Calculated properties

Compound  Space group  System  Theory  Result
CaY₂S₄  Pnma, orthorhombic  holes  HSE06+SOC  thermopower at room temperature for a doping level of 1e+18 cm⁻³ 505 μV K⁻¹; thermopower at room temperature for a doping level of 1e+19 cm⁻³ 308 μV K⁻¹; thermopower at room temperature for a doping level of 1e+20 cm⁻³ 129 μV K⁻¹; thermopower at room temperature for a doping level of 1e+21 cm⁻³ 30 μV K⁻¹
SrVF₆  P1̄, triclinic  -  r2SCAN+U and HSE06  strongest infrared line wavenumber 601 1/cm; intensity of the strongest infrared line 790 km/mol; total intensity of the IR-active modes 2947 km/mol; highest polar longitudinal optical phonon frequency 734 1/cm